When Zn_Al at the Al core of the 30° Shockley partial dislocation in AlAs (space group #216) (Burgers vector 1/6⟨112⟩, line along ⟨110⟩, glide plane (111), core structure: glide set, with its core atoms paired along the line, one defect per 16.1 Å of line) is calculated with r2SCAN, the Zn nearest-neighbour distance at the dislocation core (q = +1) is 2.37 Å, the net atomic charge of Zn at the dislocation core from Löwdin population analysis, charge state +1 is 1.20 e, the distance from the dislocation core center to the most stable site, q = +1 is 0.6 Å and the excess Voronoi volume, in the undecorated dislocation core, of the lowest-energy site for defect charge +1 is 1.9 %. When an O atom (neighbours In at 2.03 Å (which has 5 O), In at 2.11 Å (5 O), In at 2.19 Å (4 O); 2.59 Å from the defect) at an O vacancy (charge +2; the missing O was bonded to 3 In; nearest metals In at 2.3 Å, In at 2.5 Å, In at 2.8 Å, In at 3.0 Å and In at 3.1 Å) in amorphous phase of In-Ga-Zn-O with 4:1:1 cation stoichiometry is calculated with HSE06 on r²SCAN geometries (remark: such values missed their lab check; a learned potential made the glass), the C_Q(¹⁷O) is 5.13 MHz and the asymmetry parameter η of the electric field gradient tensor is 0.46.